{"compound": "one Cu adatom on the Au(111) surface biaxially compressed by 1.5%", "method": "RPBE", "remark": "not checked against measurements", "hopping diffusion barrier in the easiest direction [eV]": 0.093}
{"compound": "amorphous phase of ZrO2", "system": "one triplet O2 molecule, lowest-energy solute site in one amorphous cell, centred 1.36 Å from the nearest atom of the solute-free host, minimum solute–host separation r(O–Zr) = 2.32 Å", "method": "PBE0-D3(BJ) on r2SCAN+rVV10 geometries", "remark": "not checked against measurements; a learned potential made the glass; bonds of the glass change; the search can miss sites where the gas takes an electron or reacts; the gas is partly an ion, which semilocal DFT favours; some of the gas's spin passes to the glass", "solution energy (from the free gas, negative if bound) [eV]": 1.31}
{"compound": "Cl at an interstitial site in amorphous In-Ga-Zn oxide (In:Ga:Zn = 1:2:1 at. ratio)", "system": "charge -1, as a chloride ion, with Cl bonded to In at 2.56 Å, In at 2.68 Å", "method": "r2SCAN", "remark": "a learned potential made the glass", "highest harmonic wavenumber of the defect's atoms, with the host held [cm-1]": 259, "Bader charge of that Cl [e]": -0.67}
{"compound": "H-occupied O vacancy in amorphous Sn-Zn oxide with Sn:Zn = 1:2", "method": "HSE06", "remark": "a learned potential made the glass; not checked against measurements", "standard deviation over sites of the lowest single-hop barrier (charge +1, from H on metal to a hydroxyl) [eV]": 0.21, "standard deviation over sites of the lowest single-hop barrier (charge +1, H moves among the metals) [eV]": 0.61}
{"compound": "reactant complex of the gas-phase abstraction Ru(PhEt)(chd) + F → Ru(cyclo[CH2CHCHCHCHCH])(PhEt) + HF", "system": "doublet; PhEt: ethylbenzene, chd: 1,3-cyclohexadiene", "method": "ωB97X-D3(BJ)", "entropy at 298 K and 1 bar relative to the separated reactants [J/(mol K)]": -96.3, "Ru-F distance (additional bond between the two reactants) [Å]": 1.95, "Ru-F Mayer bond order (additional bond between the two reactants)": 0.59, "total Hirshfeld charge on the first reactant's atoms [e]": 0.38, "net spin population on the first reactant's atoms": 0.94}
{"compound": "gadolinium-doped HfO2 in the polar Pca2_1 phase, Gd on 12.5% of cation sites with compensating V_O on 3.12% of O sites", "system": "coherent with the (111) plane of the polar phase at 0% biaxial strain, in its own most stable orientation, one SQS supercell (Hf28Gd4O62)", "method": "r2SCAN+rVV10", "remark": "not checked against measurements", "energy relative to the polar Pca21 film [meV per formula unit]": 0.0}
{"compound": "SiH3(NiPr2) on pristine cubic (bixbyite) In2O3(111)", "system": "0.56 intact molecules per nm²", "method": "r2SCAN+rVV10", "remark": "not checked against measurements; at best metastable, as a reacted form is lower in r2SCAN+rVV10", "adsorption energy (negative if bound) [eV]": -1.28}
{"compound": "baddeleyite-type hafnium oxide", "system": "Sn_Hf–N_i, charge +1, atom: Sn with 7 O at 2.02 to 2.38 Å, part of the defect", "method": "HSE06 ΔSCF on r2SCAN geometries", "remark": "such values missed their lab check, which had only other elements", "core-level Sn 3d binding-energy shift (relative to Sn on Hf's site at charge 0) [eV]": 0.45}
{"compound": "hydroxylated α-cristobalite SiO2(101) (single silanols, 4.9 OH/nm²)", "system": "reaction O-BBr2* + H2O → O-BBr(OH)* + HBr (co-reactant's ligand exchange; following O-H* + BBr3 → O-BBr2* + HBr; the grafted B is bonded to one O of the surface), computational cell spanning 1.63 nm^2", "method": "r2SCAN+rVV10", "zero-point correction to the activation barrier (from the adsorbed state) [eV]": -0.11, "zero-point correction to the transition-state energy (relative to the separated reactants) [eV]": 0.05, "zero-point correction to the adsorption energy before reaction [eV]": 0.16, "zero-point correction to the reaction energy (from the separated reactants to the separated products) [eV]": -0.01}
{"compound": "oxidation of the Si-Si bond of Si(SiH3)2F-SiH3 (Si cluster model) by peracetic acid(aq) with HF(aq)", "system": "+3 explicit H2O, [preassociated etchant] = 1 M, stepwise oxidation", "method": "r2SCAN-D4/SMD//B3LYP-D4", "remark": "this method missed its lab check; in ωB97M-V/SMD it lies below a neighboring minimum, so is no barrier from that side", "Gibbs energy of the first transition state relative to the separated reactants (Si-O forms and H transfer, 25 °C) [kJ/mol]": 34.2}
{"compound": "indium gallium oxide (amorphous, 1 In per 2 Ga)", "system": "Ga atom (bonded to 4 O; 3.48 Å from the defect) at an O vacancy (charge +2; the missing O was bonded to 3 Ga; nearest metals Ga at 1.8 Å, Ga at 2.1 Å, Ga at 2.8 Å, In at 3.1 Å and Ga at 3.5 Å)", "method": "r2SCAN", "remark": "not checked against measurements; a learned potential made the glass; without the cell's charged background, about 0.2 eV higher per unit of positive charge; with the core hole its sign may differ", "initial-state Ga 1s binding-energy shift (relative to its element's mean in the defect-free film) [eV]": -0.01, "initial-state Ga 1s binding-energy shift (relative to the same atom without the defect) [eV]": -0.17}
{"compound": "amorphous In-Zn oxide (In:Zn = 1:2)", "system": "Zn atom (bonded to 4 O; 2.34 Å from the defect) at an O vacancy (charge +2; the missing O was bonded to 1 In and 3 Zn; nearest metals Zn at 2.1 Å, Zn at 2.3 Å, In at 2.6 Å, Zn at 2.9 Å and Zn at 2.9 Å)", "method": "r2SCAN", "remark": "not checked against measurements; a learned potential made the glass; without the cell's charged background, about 0.2 eV higher per unit of positive charge; with the core hole its sign may differ", "initial-state Zn 1s binding-energy shift (relative to its element's mean in the defect-free film) [eV]": 0.42, "initial-state Zn 1s binding-energy shift (relative to the same atom without the defect) [eV]": 0.32}
{"compound": "RhAl", "space_group": "Pm-3m", "system": "Re migration by the vacancy mechanism, on Rh's site, paired with a vacancy of Rh", "method": "optB86b-vdW on r2SCAN geometries", "remark": "not checked against measurements", "solute-vacancy binding energy (positive if they attract) [eV]": -0.07}
{"compound": "gaseous AlH2(NEtMe)", "system": "name: (ethylmethylamido)dihydridoaluminium", "method": "G0W0@ωB97X-D3(BJ)//ωB97X-D3(BJ)", "binding energy of occupied level 1 (counted from the highest, with levels of like energy grouped) [eV]": 8.8}
{"compound": "oxygen vacancy with incorporated nitrogen near the interface between amorphous HfO2 and the amorphous In3GaZn2O8 beneath it", "system": "0.5 Å into the a-In3GaZn2O8 from interface 2", "method": "HSE06", "remark": "one site in one model", "net spin moment (charge state +4) [μB]": 1, "length of the N atom's shortest bond, to O (charge state +4) [Å]": 1.320, "intrinsic atomic orbital (IAO) charge of the N atom (charge state +4) [e]": -0.02, "largest Hirshfeld spin of one atom, on N (charge state +4) [μB]": 0.57}
{"compound": "4H-silicon carbide", "system": "Ta_i, 4H phase, in the +3 charge state", "method": "HSE06", "remark": "from a small supercell, whose images affect the defect strongly", "distance from Ta to C (the nearest C) [Å]": 1.92, "stretching force constant between Ta and C (the nearest C) [eV/Å²]": 22.3, "distance from Ta to C (the 2nd to 3rd nearest C) [Å]": 2.18, "stretching force constant between Ta and C (the 2nd to 3rd nearest C) [eV/Å²]": 11.7, "distance from Ta to Si (the nearest Si) [Å]": 2.25, "stretching force constant between Ta and Si (the nearest Si) [eV/Å²]": 19.9}
{"compound": "a 2-atom Bi cluster on bare β-Si3N4(0001)", "system": "unreacted with the surface", "method": "r2SCAN+rVV10", "remark": "this method missed its lab check; the surface is metastable, as it has a lower form", "energy of the heaped or upright form less the flat-lying form [eV]": 3.26}
{"compound": "bare TiC(100) surface", "system": "ordered monolayer of the carboxylic acid C9H18O2 (R-COOH → RCOO* + ½ H2, R = octyl), packing density 3.57 molecules/nm², 1 per supercell", "method": "optB88-vdW on rev-vdW-DF2 geometries", "remark": "not checked against measurements; noisy by about 0.05 eV", "work function of the uncoated surface [eV]": 4.70}
{"compound": "gas-phase silylation MoCp2Cl2 + SiH4 → Mo(SiH3)Cp2Cl + HCl", "method": "PBE0-D3(BJ) on a saddle from the learned potential OrbMol-v2", "remark": "not checked against measurements; DFT didn't confirm this saddle", "transition-state electronic energy relative to the separated reactants (singlet path) [kJ/mol]": 141.6}
{"compound": "wurtzite gallium nitride", "system": "O_N–Sc_Ga, charge +1, atom: N with 3 Ga at 1.94 to 1.95 Å and 1 Sc at 2.06 Å, 2.1 Å from the defect", "method": "PBEsol ΔSCF on r2SCAN geometries", "remark": "such values missed their lab check", "core-level N 1s binding-energy shift (relative to the perfect crystal) [eV]": 0.06}
{"compound": "hydroxylated α-Al2O3(0001), with 15.3 bridging OH per nm²", "system": "C atom (in a molecule with no bond to the surface; bonded to 3 C and Hf; one of 2 alike) of intact adsorbed Hf(MeCp)2Me(OMe), coverage 0.73 per nm²", "method": "r2SCAN on r2SCAN+rVV10 geometries", "Bader charge of C (ground state) [e]": -0.02, "Bader charge of C (with the core hole, counting its charge) [e]": -1.27, "adsorbate's gain of Bader electrons with the core hole (which overstates the charge transfer)": 0.06, "range of the initial-state C 1s shifts over the like atoms (highest less lowest) [eV]": 0.11}
{"compound": "substitutional Si on an Al site near the amorphous Al2O3/amorphous SiO2 interface", "system": "0.1 Å into the amorphous Al2O3 from interface 2, at a site bonded to 4 O, Fermi level at the VBM of amorphous Al2O3, against Si and fcc Al", "method": "HISS", "remark": "one site in one model; includes a wider rearrangement of the stack; not converged with the cell's size; a hybrid's energy for a metal is a doubtful reference; not checked against measurements", "formation energy (charge -1) [eV]": 7.60}
{"compound": "diamond cubic silicon", "space_group": "Fd-3m, No. 227", "system": "In_Si–Cr_i, charge 0, spin 5/2, about C3v symmetry, nucleus: Si with 4 Si at 2.32 to 2.36 Å, 4.82 Å from the atom with the most spin, mean of 3 alike", "method": "PBEsol on HSE06 geometries", "remark": "the isotropic part lacks core polarization", "isotropic ²⁹Si hyperfine coupling a [MHz]": -6.95, "axial ²⁹Si hyperfine coupling b (A∥ = a + 2b) [MHz]": -0.60}
{"compound": "single phosphorus atom on the (100) face of aluminum", "method": "PBEsol", "remark": "not checked against measurements", "adsorption energy from the free atom (negative if bound) [eV]": -4.915}
{"compound": "ZrSiO4", "space_group": "I41/amd", "system": "F on O's site next to a vacancy of Si, in its lowest form at each charge", "method": "r2SCAN", "remark": "not checked against measurements", "lowest principal value of the elastic dipole (positive if it expands the crystal) (charge -3, Fermi level at the valence band top) [eV]": 10.3, "middle principal value of the elastic dipole (positive if it expands the crystal) (charge -3, Fermi level at the valence band top) [eV]": 12.5, "highest principal value of the elastic dipole (positive if it expands the crystal) (charge -3, Fermi level at the valence band top) [eV]": 20.2}
{"compound": "bulk AlSb (F-43m) in which 3.12% of the antimony sites are occupied by carbon (impurity density 5.4×10²⁰ cm⁻³)", "system": "non-SOC calculation, ordered array of charge-neutral dopants, undoped r2SCAN+rVV10 cell parameters", "method": "LAK on r2SCAN geometries", "remark": "not checked against measurements; the conduction band edge is ill-defined", "shift on doping of the lowest level into which the conduction band edge splits [eV]": -0.031, "spectral weight of the lowest level into which the conduction band edge splits [%]": 51, "shift on doping of the second-lowest level into which the conduction band edge splits [eV]": 0.088, "spectral weight of the second-lowest level into which the conduction band edge splits [%]": 43}
{"compound": "anatase TiO2 with 1 Zn for Ti and 2 Sb for Ti in 16 formula units", "system": "lowest arrangement found, stress-free, space group C2, the ideal anatase cell's axes a ≤ b", "method": "LDA", "remark": "not checked against measurements", "lattice constant a [Å]": 3.767, "lattice constant b [Å]": 3.767, "lattice constant c [Å]": 9.594, "volume per formula unit [Å³]": 34.04}
{"compound": "Si–N bond cleavage by H3PO4 together with H3O⁺ in the silicon nitride cluster model Si(NHSiH3)(NH2)2-NH2 in aqueous solution", "system": "1 M pre-complexed etchant, +3 explicit H2O, associative route", "method": "ωB97M-V/SMD//B3LYP-D4", "remark": "this method missed its lab check; the change with temperature is unreliable; ωB97M-V's Si-N barriers are far below those from measured etch rates", "Gibbs energy barrier at 80 °C (largest rise from the reactants or any minimum reached first, even off the path) [kJ/mol]": 32.6, "log10 of the Eyring rate per bond in s⁻¹ (80 °C, 1 mol/L of preassociated etchant)": 8.0, "Gibbs energy barrier at 160 °C (largest rise from the reactants or any minimum reached first, even off the path) [kJ/mol]": 31.4, "log10 of the Eyring rate per bond in s⁻¹ (160 °C, 1 mol/L of preassociated etchant)": 9.2}
{"compound": "the product complex of the gas-phase abstraction TaH3Cp2 + Cl → TaH2Cp2 + HCl", "system": "doublet", "method": "ωB97X-D3(BJ)", "entropy at 298 K and 1 bar relative to the separated reactants [J/(mol K)]": -98.7, "total Hirshfeld charge on the first reactant's atoms [e]": 0.20, "net spin population on the first reactant's atoms": 0.99}
{"compound": "Ru diffusion along the coincidence interface of Cu(111) with Ru(0001)", "system": "13:12 surface cells in registry, relative rotation 16.1°, ruthenium strained by -2.7% and -2.7%", "method": "r2SCAN", "remark": "this method missed its lab check; an idealized interface", "activation energy including any defect formation (along [-101]) [eV]": 1.73, "activation energy including any defect formation (along [1-21]) [eV]": 1.73, "activation energy in the easiest direction minus the bulk's [eV]": -0.66, "activation energy in the easiest direction minus the bulk's, plus the segregation energy [eV]": -1.07}
{"compound": "the gas-phase ligand exchange Sn(N(CH3)2)4 + BH3 → SnH(N(CH3)2)3 + BH2N(CH3)2", "method": "transition-state theory with Eckart tunneling on PW6B95-D3(BJ)//ωB97X-D3(BJ)", "remark": "not checked against measurements; in ωB97M-V at 300 °C it's limited by collisions, so only an upper bound; overstated, as the saddle lies below the reactants", "log10 of the rate constant in cm³ molecule⁻¹ s⁻¹ (100 °C, high-pressure limit)": -9.2, "log10 of the rate constant in cm³ molecule⁻¹ s⁻¹ (200 °C, high-pressure limit)": -9.2, "log10 of the rate constant in cm³ molecule⁻¹ s⁻¹ (300 °C, high-pressure limit)": -9.1, "log10 of the rate constant in cm³ molecule⁻¹ s⁻¹ (400 °C, high-pressure limit)": -9.1}
{"compound": "amorphous In-Ga-Zn-O (In:Ga:Zn = 5:1:6)", "system": "Zn atom (bonded to 4 O; 2.31 Å from the defect) at interstitial H (charge -1; as a hydroxyl; nearest metals Zn at 2.3 Å, Zn at 2.6 Å, In at 2.7 Å, In at 2.9 Å and In at 2.9 Å)", "method": "HSE06 on r2SCAN geometries", "remark": "such values missed their lab check; a learned potential made the glass; it may ionize in a larger cell; metals trap two of the electrons, and in HSE06 such forms are almost never as stable as charge +1; includes a lasting rearrangement of the glass", "quadrupole coupling C_Q of ⁶⁷Zn [MHz]": -18.3}